- Al₆CoNi₃W₆ (#174): SevenNet-0 (machine-learned potential) (remark: doubtful: the cell and its end members may not have kept one structure) energy of mixing from W3Co2Al3 and W3Ni2Al3 in the P-62m structure 2.993 meV/atom